Simulation summary

revPBE predicts that a free-standing 2D crystal of SnPtSe4 (in-plane strain: +1%, biaxial) has an electron affinity (EA) of 4.47 eV. GGA-PBE predicts that La2FeAlO6 [P4/mmm] (remark: doubtful) has an electron spin polarization in an energy window around EF of -80.14 % and a largest single-site spin moment (m_max) of 1.149 Bohr magnetons.